[DFT (r2SCAN)] ScHfZrAl (Pmmm): bulk modulus B = 92 GPa
[DFT (r2SCAN)] ordered Hf0.5Ti1.5BiAs (P3m1): interband part of Im ε(ω) at a photon energy of 0.5 eV = 58, interband part of Im ε(ω) at a photon energy of 0.75 eV = 43, interband part of Im ε(ω) at a photon energy of 1 eV = 33, interband part of Im ε(ω) at a photon energy of 1.25 eV = 23, interband part of Im ε(ω) at a photon energy of 1.5 eV = 19, interband part of Im ε(ω) at a photon energy of 2 eV = 17